Calculated properties

NiGe (Pmmn), on the lattice of NiSi | LDA | DOS near E$_F$ (about ±0.2 eV) 0.262 states/eV per atom | mean Fermi speed 6.579 10⁵ m/s
Si2 Ta1 (No. 70), strained +6.75% in shear between [100] and [001] | HISS | DOS near E$_F$ (about ±0.2 eV) 0.177 states/eV per atom | total energy per atom referenced to zero strain 34.16 meV per atom | shear stress component 10.99 GPa
As1 Nb1 P2 Ta2 (No. 38), -1% [001] uniaxial strain | LDA | DOS near E$_F$ (about ±0.2 eV) 0.170 states/eV per atom | total energy per atom referenced to zero strain 1.095 meV per atom | uniaxial normal stress (compression negative) -2.175 GPa
Cu1 Ge2 In1 O6 (No. 146) | r²SCAN+rVV10 | DOS near E$_F$ (about ±0.2 eV) 0.623 states/eV per atom
Ag3 Ni1 (No. 47) | r²SCAN | DOS near E$_F$ (about ±0.2 eV) 0.464 states/eV per atom | mean Fermi speed 5.302 10⁵ m/s
LaRh2PtB (P4/mmm) | rev-vdW-DF2 | DOS near E$_F$ (about ±0.2 eV) 0.207 states/eV per atom | G$_{Hill}$ 53.71 GPa | Young's modulus (Voigt–Reuss–Hill average) 146.3 GPa | elastic tensor component C$_{11}$ 269.1 GPa | elastic tensor component C$_{12}$ 141.5 GPa | elastic tensor component C$_{13}$ 114.2 GPa
PtSb2 (Fm-3m) | HSE06 | DOS near E$_F$ (about ±0.2 eV) 0.282 states/eV per atom | mean Fermi speed 8.518 10⁵ m/s
Au1 Ba2 Pt1 (No. 38), at 6 GPa | PBEsol | DOS near E$_F$ (about ±0.2 eV) 0.535 states/eV per atom | mean Fermi speed 5.475 10⁵ m/s